Q: What does r2SCAN give for Ti3VAl2C2 in P3m1, No. 156 (+1% isotropic strain within the (0001) plane)?
A: The lattice strain Δd/d0 of the (0001) planes is -0.568 %.